{"compound": "GaAlAs2", "space_group": "Pmn21", "system": "(100) surface, 6.1 Å film", "method": "PET-MAD-S 1.6 (machine-learned potential)", "E_surf [J m⁻²]": 0.81}
{"compound": "(11-20) trigonal lanthanum yttrium oxide surface", "space_group": "P3m1", "system": "5.7 Å film", "method": "GGA-PBE", "remark": "doubtful: it includes the strain energy of another functional's geometry", "E_surf [J m⁻²]": 1.11}